Crystal  Space group  Method  Result
triclinic Mn2FrO4  P-1  r²SCAN+U  electron effective mass m_n* (density of states) 3.4 m₀; effective DOS N_c (T = 300 K) 1.6e+20 cm⁻³; energy difference from the first conduction band to the next with the same spin 1.18 eV; effective mass (holes) 2.5 m₀; DOS effective mass m*_DOS (holes) 3.6 m₀; effective DOS N_v (T = 300 K) 1.7e+20 cm⁻³
C12H28N4O2P2  P-1  r²SCAN+rVV10  electron effective mass m_n* (density of states) 11 m₀; effective DOS N_c (T = 300 K) 9.3e+20 cm⁻³; energy separation between the two lowest conduction bands 1.52 eV; effective mass (holes) 2.8 m₀; DOS effective mass m*_DOS (holes) 3.3 m₀; effective DOS N_v (T = 300 K) 1.5e+20 cm⁻³
SrCd2Br6·8H2O  P21212  r²SCAN+rVV10  electron effective mass m_n* (density of states) 0.41 m₀; effective DOS N_c (T = 300 K) 6.5e+18 cm⁻³; energy separation between the two lowest conduction bands 0.11 eV; effective mass (holes) 3.5 m₀; DOS effective mass m*_DOS (holes) 5.6 m₀; effective DOS N_v (T = 300 K) 3.3e+20 cm⁻³
trigonal Be2NdLiH8  P-3  r²SCAN  electron effective mass m_n* (density of states) 1.6 m₀; effective DOS N_c (T = 300 K) 5e+19 cm⁻³; energy separation between the two lowest conduction bands 0.00 eV; effective mass (holes) 1.0 m₀; DOS effective mass m*_DOS (holes) 3.8 m₀; effective DOS N_v (T = 300 K) 1.9e+20 cm⁻³